According to r2SCANh, ordered Ge0.25Si0.75 [P-4m2] (+2.4% uniaxial strain parallel to [100]) has a computed band gap of 0.90 eV.

At the HSE level, GaAl3B2P6 [P3m1] shows a computed band gap of 1.60 eV.

According to HISS, YCoAl2 [Cmcm] (+1.5% uniaxial strain parallel to [100]) has a computed band gap of 0.00 eV.

According to LAK, BSi2As [I-42d] has a computed band gap of 0.61 eV.